| crystal | space group | case | method | result |
|---|---|---|---|---|
| AgCuF6 | R-3 | (11-20) biaxial strain, ε = +1.2% | HSE06 | largest spin moment on one atom 1.245 μB; energy relative to the unstrained cell 1.174 meV/atom; mean in-plane stress, positive in tension 1.193 GPa |
| Al5In3 | Amm2 | - | HSE06 | theoretical band gap 0.0 eV |
| In3Ga3Sb2As2P2 | Cm | - | r2SCAN+D3(BJ)-ATM | mean electron mass 0.05 m_e |
| CaAl2As2 | R-3m | - | HLE17 | hole mass (harmonic mean over directions) 0.227 m_e |